We ran DFT-HSE06 on Co on Hf's site in HfSiO4 [I41/amd] (charge +1, spin 3, about C1 symmetry, nucleus: Co with 5 O at 1.93 to 2.13 Å, part of the defect and with the most spin) (remark: transition-metal guests' couplings missed their lab check; a lower, rearranged state exists; the ground state is unsure; the orbital term is left out, and may be large) and found that its ⁵⁹Co HFC principal value Aii of least magnitude is -57.8 MHz, its ⁵⁹Co principal hyperfine coupling constant (second largest in magnitude) is -132 MHz, its largest-magnitude principal value of the ⁵⁹Co hyperfine tensor is -161 MHz and its ⁵⁹Co isotropic HFC constant (core-electron contribution) is -141 MHz.